Calculated properties

We ran r²SCAN+D4 on the (110) surface plane of SrAg3Ga2 (C2/m, No. 12) (4.1 Å film) and found that its workfunction is 3.63 eV.
We ran PBEsol+DMFT on Sc3MnN (R-3c, No. 167) and found that its calculated E_gap is 0.00 eV.